First-principles data

GGA-PBEsol run on Mo2C [Pbcn], Si substituting for C, 12.5% Si finished: density of states within about 0.4 eV of the Fermi level = 0.595 states/eV per atom
TM run on Sr2Zn4GaSn3 [#115], Vac(Sr)^{0}, periodic cell with 30 atoms finished: density of states within about 0.4 eV of the Fermi level = 0.310 states/eV per atom